| formula | symmetry | case | functional | remark | relaxed ΔW_sep per Be atom (bulk-to-surface E_seg, negative if embrittling) [eV] | relative shift of the relaxed separation work from the pure-crystal value [%] |
|---|---|---|---|---|---|---|
| cobalt | P6₃/mmc | decohesion at a (0001) layer of beryllium atoms substituting for cobalt, Be areal density 4.78 nm⁻², i.e. 1 per 4 in-plane primitive cells, uncharged cell, interlayer spacing 1.98 Å at the cut | r²SCAN+rVV10 on rescaled PBEsol geometries | the same calculation in PBEsol missed its lab check | -0.15 | -2.3 |